Simulation summary

PBEsol run on BaPb3O4 (space group I4mm) (remark: doubtful: it relaxed to a cell whose proportions differ from the given one's by over 8%; without LO-TO splitting) finished: highest phonon wavenumber at q = 0 (without LO–TO splitting) = 449 cm^-1
PET-MAD-S 1.6 (machine-learned potential) run on tetragonal AlCdInTe4 (space group I-4), keeping the ZnInAlTe4 lattice (remark: without LO-TO splitting) finished: highest phonon wavenumber at q = 0 (without LO–TO splitting) = 322 cm^-1
r2SCAN run on Sc4GaN5 (space group Immm) (remark: without LO-TO splitting) finished: highest phonon wavenumber at q = 0 (without LO–TO splitting) = 677 cm^-1
SOGGA run on cubic AlCa3O (space group Pm-3m), uniaxially strained by +1% along [110] (remark: doubtful: the k-mesh, or the interpolation on it, may be too coarse; without LO-TO splitting) finished: highest phonon wavenumber at q = 0 (without LO–TO splitting) = 291 cm^-1
PBEsol run on tetragonal AgFeNi5Pt (space group P4/mmm) (remark: without LO-TO splitting) finished: highest phonon wavenumber at q = 0 (without LO–TO splitting) = 283 cm^-1
PBEsol run on monoclinic Cu2HfNa2Te4 (space group C2/m) (remark: without LO-TO splitting) finished: highest phonon wavenumber at q = 0 (without LO–TO splitting) = 175 cm^-1
PBEsol run on tetragonal AuClRb2 (space group P4/mmm) (remark: without LO-TO splitting) finished: highest phonon wavenumber at q = 0 (without LO–TO splitting) = 115 cm^-1
rVV10 run on trigonal MoS3TaTe (space group P3m1), under biaxial strain of -2% in the (0001) plane (remark: without LO-TO splitting) finished: highest phonon wavenumber at q = 0 (without LO–TO splitting) = 426 cm^-1
PBEsol run on L12 zirconium trialuminide (remark: without LO-TO splitting) finished: highest phonon wavenumber at q = 0 (without LO–TO splitting) = 329 cm^-1
LDA run on B2 CoAl (space group Pm-3m), +1.2% shear strain between [110] and [001] (remark: without LO-TO splitting) finished: highest phonon wavenumber at q = 0 (without LO–TO splitting) = 361 cm^-1
PBEsol run on monoclinic ordered Rb0.5K0.5TlBr0.5Cl1.5 (space group Pm) (remark: without LO-TO splitting) finished: highest phonon wavenumber at q = 0 (without LO–TO splitting) = 146 cm^-1
MACE-MPA-0+D3(BJ) (machine-learned potential) run on rhombohedral cesium hexafluoroosmate(V) (CsOsF6) (space group R-3m) (remark: without LO-TO splitting) finished: highest phonon wavenumber at q = 0 (without LO–TO splitting) = 644 cm^-1